Simulation summary

Within r2SCAN with HSE06's shift, amorphous niobium titanium oxide (Nb0.5Ti0.5O2.25) (remark: a learned potential made the glass) is found to have a calculated Tauc-plot optical bandgap of 4.038 eV and a real part of the refractive index at 633 nm of 2.312. Within r2SCAN with HSE06's shift, amorphous SiCaON (40.5 at.% Si, 2.1 at.% Ca, 5.7 at.% O and 51.6 at.% N) (remark: a learned potential made the glass) is found to have a calculated Tauc-plot optical bandgap of 4.514 eV and a real part of the refractive index at 633 nm of 1.994. amorphous Ge-Ti-Hf-O (cation ratio Ge:Ti:Hf = 54:40:6) was studied in r2SCAN with HSE06's shift (remark: a learned potential made the glass), where its calculated Tauc-plot optical bandgap equals 4.618 eV and its real part of the refractive index at 633 nm equals 1.920. amorphous Te-Ge-As (36 at.% Ge and 22 at.% As, balance Te) was studied in r2SCAN with HSE06's shift (remark: a learned potential made the glass; this method failed a lab check: Tauc gap, between like materials), where its calculated Tauc-plot optical bandgap equals 0.503 eV. Within r2SCAN with HSE06's shift, amorphous Al48La34Hf18 oxynitride with 48% N (remark: a learned potential made the glass) is found to have a calculated Tauc-plot optical bandgap of 3.636 eV and a real part of the refractive index at 633 nm of 2.180. amorphous indium silicon zinc tin oxide (In0.31Si0.27Zn0.23Sn0.19O1.615) was studied in r2SCAN with HSE06's shift (remark: a learned potential made the glass), where its calculated Tauc-plot optical bandgap equals 2.878 eV and its real part of the refractive index at 633 nm equals 1.885. amorphous aluminum zirconium yttrium oxide (Al0.68Zr0.2Y0.12O1.6) was studied in r2SCAN with HSE06's shift (remark: a learned potential made the glass), where its calculated Tauc-plot optical bandgap equals 5.542 eV and its real part of the refractive index at 633 nm equals 1.823. Within r2SCAN with HSE06's shift, amorphous Ti61Ge22Nb17 oxide (remark: a learned potential made the glass) is found to have a calculated Tauc-plot optical bandgap of 4.186 eV and a real part of the refractive index at 633 nm of 2.189. Within r2SCAN with HSE06's shift, amorphous Hf-Al-O (cation ratio Hf:Al = 87:13) (remark: a learned potential made the glass) is found to have a calculated Tauc-plot optical bandgap of 5.549 eV and a real part of the refractive index at 633 nm of 2.044. amorphous Si68B20Zr12 oxide was studied in r2SCAN with HSE06's shift (remark: a learned potential made the glass), where its calculated Tauc-plot optical bandgap equals 6.184 eV and its real part of the refractive index at 633 nm equals 1.512. amorphous Si-P-O (cation ratio Si:P = 88:12) was studied in r2SCAN with HSE06's shift (remark: a learned potential made the glass), where its calculated Tauc-plot optical bandgap equals 7.937 eV and its real part of the refractive index at 633 nm equals 1.493. amorphous Ge-S-Te-Se (30 at.% S, 24 at.% Te and 5 at.% Se, balance Ge) was studied in r2SCAN with HSE06's shift (remark: a learned potential made the glass; this method failed a lab check: Tauc gap, between like materials), where its calculated Tauc-plot optical bandgap equals 0.873 eV.